Sc-Pd-Zn compound Sc<sub>2</sub>PdZn [No. 123]
functional: r²SCAN
ε<sub>2</sub>^inter(0.5 eV): 31
ε<sub>2</sub>^inter(0.75 eV): 32
ε<sub>2</sub>^inter(1 eV): 28
ε<sub>2</sub>^inter(1.25 eV): 18
ε<sub>2</sub>^inter(1.5 eV): 15
ε<sub>2</sub>^inter(2 eV): 8.3

Mg1 O3 Se1 [No. 62]
functional: r²SCAN
main component V<sub>zz</sub> of the EFG tensor at Mg: -0.93 ×10²¹ V/m²
asymmetry parameter η of the Mg EFG tensor: 0.66
Mg NQCC (absolute value): 4.47 MHz
frequency of the uppermost Mg NQR line: 1.25 MHz
main component V<sub>zz</sub> of the EFG tensor at Se: -37.2 ×10²¹ V/m²
asymmetry parameter η of the Se EFG tensor: 0.10

platinum antimonide Pt<sub>2</sub>Sb [No. 36]
functional: r²SCAN
resistivity–mean free path product along the worst axis: 19.0 ×10⁻¹⁶ Ω m²

titanium telluride Ti<sub>2</sub>Te [No. 63]
functional: r²SCAN
heat of formation: -0.4 eV per atom

Hf2ZrZn3 [P4/mmm]
functional: r²SCAN
nearest-neighbour bond length d(Hf–Zn): 2.83 Å
nearest-neighbour bond length d(Zr–Zn): 2.88 Å

strontium lanthanum technetium nitride SrLaTcN<sub>4</sub> [No. 11]
functional: r²SCAN
E above hull: 0.0 meV/atom
cohesive energy (E<sub>coh</sub>): 5.41 eV per atom
density: 5.24 g/cm^3

NaF2 [Immm]
functional: r²SCAN
magnetization M: 0.0 μ_B/atom

As2 Ce2 O2 Os1 Rh1 [No. 115]
functional: r²SCAN
average QTAIM atomic volume of Ce: 18.2 Å3
average QTAIM atomic volume of Os: 19.7 Å3
average QTAIM atomic volume of Rh: 17.4 Å3
average QTAIM atomic volume of As: 19.9 Å3
average QTAIM atomic volume of O: 12.7 Å3

C<sub>33</sub>H<sub>33</sub>Fe<sub>3</sub>MoO<sub>3</sub>P<sub>3</sub> [No. 146]
functional: r2SCAN+rVV10
average volume per atom: 10 A^3/atom

magnesium bismuth antimonide Mg<sub>3</sub>BiSb [No. 11]
functional: r2SCAN+rVV10
E above hull: 31 meV/atom
cohesive energy (E<sub>coh</sub>): 2.53 eV per atom
density: 4.53 g/cm^3
formation energy with SOC: -0.356 eV per atom

Pd-In-Sn compound Pd<sub>12</sub>In<sub>3</sub>Sn [No. 123]
functional: r²SCAN
lightness (L*): 85
a*: 1
colour coordinate b*: 4
CIELAB chroma C*: 4

barium zinc vanadium oxide BaZn<sub>2</sub>V<sub>2</sub>O<sub>8</sub> [No. 148]
functional: r²SCAN
m<sub>e</sub>*: 7.60 m_0

Na2CuPt2O6 [C2/m]
functional: HSE
calculated energy band gap: 3.4 eV

lanthanum scandium iridium antimonide La<sub>2</sub>ScIr<sub>4</sub>Sb<sub>3</sub> [No. 115]
functional: r²SCAN
mean Bader charge on lanthanum atoms: 1.59 e
mean Bader charge on scandium atoms: 1.52 e
mean Bader charge on iridium atoms: -1.28 e
mean Bader charge on antimony atoms: 0.14 e

yttrium aluminum silicide YAlSi<sub>2</sub> [No. 164]
functional: r²SCAN
d<sub>NN</sub>(Si–Si): 2.38 Å
nearest-neighbour bond length d(Al–Si): 2.48 Å
nearest-neighbour bond length d(Y–Si): 3.00 Å

BaCuRuF7 [Cc]
functional: r²SCAN
average volume per atom: 13 A^3/atom

iridium copper boride Ir<sub>4</sub>Cu<sub>2</sub>B<sub>3</sub> [No. 38]
functional: r²SCAN
bare intraband plasma frequency ħω_p: 5.24 eV
lowest unscreened intraband plasma energy over electric-field directions: 3.09 eV
solar absorptance α<sub>s</sub> (opaque): 45 %
visible light transmittance of a 10 nm film: 24 %
spectral extent of optical hyperbolicity: 0.00 eV
interband ε<sub>2</sub> averaged over 800–2500 nm: 22

ordered Rb<sub>0.5</sub>K<sub>1.5</sub>ZnH<sub>4</sub> [No. 164]
functional: r²SCAN
average volume per atom: 19 A^3/atom

Cm<sub>4</sub>Zr<sub>3</sub>TiO<sub>14</sub> [No. 166]
functional: r²SCAN
electron density-of-states effective mass: 1.1 m_0
CB effective density of states at room temperature: 3e+19 per cm³
energy offset of the next same-spin conduction band: 0.24 eV
energy of the opposite-spin conduction band minimum above the CBM: 0.01 eV
effective mass (holes): 3.8 m_0
hole density-of-states effective mass: 2.3 m_0

barium gallium bismuth arsenide Ba<sub>2</sub>GaBiAs [No. 11]
functional: r2SCAN+rVV10
ε<sub>2</sub>^inter(0.5 eV): 3.7
ε<sub>2</sub>^inter(0.75 eV): 3.8
ε<sub>2</sub>^inter(1 eV): 7.4
ε<sub>2</sub>^inter(1.25 eV): 6.8
ε<sub>2</sub>^inter(1.5 eV): 7.0
ε<sub>2</sub>^inter(2 eV): 6.9

barium lanthanum manganese oxide BaLa<sub>2</sub>Mn<sub>3</sub>O<sub>9</sub> [No. 165]
functional: r2SCAN+U
occupation n_5p per Ba atom: 5.9
centre of gravity of the occupied Ba 5p states with respect to the Fermi energy: -11.38 eV
occupation n_5d per La atom: 1.1
centre of gravity of the occupied La 5d states with respect to the Fermi energy: -3.96 eV
occupation n_4f per La atom: 0.2
centre of gravity of the occupied La 4f states with respect to the Fermi energy: -3.07 eV

beta-U<sub>3</sub>O<sub>8</sub>
functional: r2SCAN+U shifted to the HSE06 gap
direct-transition absorption onset at α = 1 × 10⁴ cm⁻¹: 2.97 eV
calculated absorption edge offset above E<sub>g</sub>: 0.00 eV
direct-transition absorption onset at α = 10 × 10⁴ cm⁻¹: 4.24 eV
direct absorption coefficient at 589 nm: 0.00 per μm
photovoltaic efficiency limit of a 0.5 μm film from direct optical transitions: 2.6 %

CaInPuBr6 [P-31c]
functional: r2SCAN+U
average volume per atom: 38 A^3/atom

La2Pt6ZnB [R-3m]
functional: r²SCAN
heat of formation: -1.0 eV per atom